Computed values

## CMoSiTi [P63mc], lattice fixed to that of TiMoAlC
PBEsol results
near-Fermi-level density of states (DOS, window half-width ≈ 0.2 eV): 0.571 states/eV per atom

## AgCuRuTi [P4mm], lattice fixed to that of TiAgCuAl
PBE results
near-Fermi-level density of states (DOS, window half-width ≈ 0.2 eV): 0.812 states/eV per atom
⟨vF⟩: 3.217 10⁵ m/s

## RuSc [Pm-3m], lattice fixed to that of ScAg
r2SCAN results
near-Fermi-level density of states (DOS, window half-width ≈ 0.2 eV): 1.087 states/eV per atom
⟨vF⟩: 4.649 10⁵ m/s

## K [Im-3m], +2% uniaxial strain along [110], other dimensions held
LDA results
near-Fermi-level density of states (DOS, window half-width ≈ 0.2 eV): 0.664 states/eV per atom
⟨vF⟩: 8.710 10⁵ m/s
unscreened plasma energy averaged over polarisation directions: 4.680 eV
product of resistivity and electron mean free path, averaged over directions: 19.39 10⁻¹⁶ Ω m²
energy relative to the unstrained structure: 0.806 meV/atom
tension-positive uniaxial stress: 0.224 GPa
experimental value: unstrained K (bcc, Im-3m): plasma energy = 3.72 eV (optical)